Calculated properties

formula, symmetry, case, method, remark, result
HfSiO4, I41/amd, "P–P defect pair (P_Si–P_Si), charge +1, spin 1/2, about C1 symmetry, nucleus: O with 1 P at 1.61 Å and 2 Hf at 2.23 to 2.28 Å, 1.61 Å from the atom with the most spin", HSE06 hybrid DFT, this charge is never the stable one, isotropic ¹⁷O HFCC -16.5 MHz; uniaxial hyperfine constant b of the oxygen-17 nucleus (A∥ = a + 2b) -3.94 MHz; ¹⁷O quadrupolar coupling constant C_Q -5.93 MHz; EFG asymmetry parameter η 0.40; local spin population from Voronoi analysis 0.023 electrons; N_s↑ − N_s↓ in the atom's PAW sphere 0.002 electrons
HfZrO4, Pc, "Al–La defect pair (Al_Zr–La_Zr), polar orthorhombic phase, Hf and Zr in alternate (001) planes, charge -1, spin 1/2, about C1 symmetry, nucleus: O with 2 Zr at 2.06 to 2.15 Å and 1 Hf at 2.13 Å, 2.65 Å from the atom with the most spin", HSE06 hybrid DFT, this charge is never the stable one, isotropic ¹⁷O HFCC -5.68 MHz; uniaxial hyperfine constant b of the oxygen-17 nucleus (A∥ = a + 2b) -5.35 MHz; ¹⁷O quadrupolar coupling constant C_Q 1.69 MHz; EFG asymmetry parameter η 0.56; local spin population from Voronoi analysis 0.030 electrons; N_s↑ − N_s↓ in the atom's PAW sphere 0.001 electrons
α-Al2O3, -, "Ga–Cu defect pair (Ga_Al–Cu_i), charge +3, spin 1, about C1 symmetry, nucleus: O with 4 Al at 1.91 to 2.13 Å and 1 Cu at 1.92 Å, 1.92 Å from the atom with the most spin", PBEsol on HSE06 geometries, -, isotropic ¹⁷O HFCC -15.0 MHz; uniaxial hyperfine constant b of the oxygen-17 nucleus (A∥ = a + 2b) -14.4 MHz; ¹⁷O quadrupolar coupling constant C_Q -3.29 MHz; local spin population from Voronoi analysis 0.162 electrons
monoclinic ZrO2, P21/c, "Ir dopant on a Zr site, charge +2, spin 3/2, about C1 symmetry, nucleus: O with 1 Ir at 1.87 Å and 2 Zr at 2.18 to 2.25 Å, 1.87 Å from the atom with the most spin", r²SCAN on HSE06 geometries, in a test radical the isotropic part was over 25% off the all-electron value, isotropic ¹⁷O HFCC -12.5 MHz; uniaxial hyperfine constant b of the oxygen-17 nucleus (A∥ = a + 2b) 7.67 MHz
monoclinic HfO2, -, "Tc dopant on a Hf site, charge +1, spin 1, about C1 symmetry, nucleus: O with 1 Tc at 1.99 Å and 2 Hf at 2.09 Å, 1.99 Å from the atom with the most spin", r²SCAN on HSE06 geometries, in a test radical the isotropic part was over 25% off the all-electron value, isotropic ¹⁷O HFCC -4.37 MHz; uniaxial hyperfine constant b of the oxygen-17 nucleus (A∥ = a + 2b) -2.85 MHz
MgO, Fm-3m, "Ti–vacancy defect pair (Ti_Mg–Vac_Mg), charge +2, spin 1, about C2v symmetry, nucleus: O with 5 Mg at 2.13 to 2.24 Å, with the most spin, mean of 2 alike", HSE06 hybrid DFT, "HSE06, which gave the structure, may spread the hole too far", isotropic ¹⁷O HFCC -22.7 MHz; uniaxial hyperfine constant b of the oxygen-17 nucleus (A∥ = a + 2b) -55.9 MHz; ¹⁷O quadrupolar coupling constant C_Q -14.1 MHz; EFG asymmetry parameter η 0.04; local spin population from Voronoi analysis 0.757 electrons; N_s↑ − N_s↓ in the atom's PAW sphere 0.011 electrons
cubic Y2O3, Ia-3, "Sb on Y's site, charge -3, spin 1/2, on the Y site with 6 O at a mean 2.28 Å, about C2 symmetry, nucleus: O with 3 Y at 2.20 to 2.23 Å, 3.26 Å from the atom with the most spin, mean of 2 alike", r²SCAN on HSE06 geometries, this charge is never the stable one; in a test radical the isotropic part was over 25% off the all-electron value, isotropic ¹⁷O HFCC -14.4 MHz; uniaxial hyperfine constant b of the oxygen-17 nucleus (A∥ = a + 2b) -3.59 MHz
rutile TiO2, P42/mnm, "F–F defect pair (F_O–F_O), charge 0, spin 1, about C2 symmetry, nucleus: O with 3 Ti at 1.89 to 2.03 Å, 2.03 Å from the atom with the most spin, mean of 2 alike", PBEsol on HSE06 geometries, -, isotropic ¹⁷O HFCC 1.88 MHz; uniaxial hyperfine constant b of the oxygen-17 nucleus (A∥ = a + 2b) -0.72 MHz; ¹⁷O quadrupolar coupling constant C_Q 1.00 MHz; local spin population from Voronoi analysis 0.009 electrons
monoclinic Ga2O3, -, "Be–C defect pair (Be_Ga–C_O), charge 0, spin 1/2, on the Ga site with 4 O at a mean 1.84 Å and the O site with 3 Ga at a mean 1.87 Å, about C1 symmetry, nucleus: O with 1 C at 1.47 Å and 3 Ga at 1.99 to 2.23 Å, 1.47 Å from the atom with the most spin", r²SCAN on HSE06 geometries, this charge is never the stable one; in a test radical the isotropic part was over 25% off the all-electron value, isotropic ¹⁷O HFCC -18.6 MHz; uniaxial hyperfine constant b of the oxygen-17 nucleus (A∥ = a + 2b) -8.38 MHz
alpha-quartz SiO2, P3221, "B on Si's site next to S on O's site, charge 0, spin 1/2, about C1 symmetry, nucleus: O with 2 Si at 1.61 to 1.62 Å, 2.96 Å from the atom with the most spin", HSE06 hybrid DFT, -, isotropic ¹⁷O HFCC -1.74 MHz; uniaxial hyperfine constant b of the oxygen-17 nucleus (A∥ = a + 2b) -3.48 MHz; ¹⁷O quadrupolar coupling constant C_Q -5.17 MHz; EFG asymmetry parameter η 0.20; local spin population from Voronoi analysis 0.019 electrons; p-projected spin magnetization within the atom's PAW sphere 0.015 electrons
hexagonal La2O3, P-3m1, "Bi dopant on a La site, charge +1, spin 1/2, about C3v symmetry, nucleus: O with 5 La at 2.53 to 2.77 Å, 3.15 Å from the atom with the most spin, mean of 3 alike", PBEsol on HSE06 geometries, this charge is never the stable one, isotropic ¹⁷O HFCC -6.59 MHz; uniaxial hyperfine constant b of the oxygen-17 nucleus (A∥ = a + 2b) -11.7 MHz; ¹⁷O quadrupolar coupling constant C_Q -1.31 MHz; local spin population from Voronoi analysis 0.082 electrons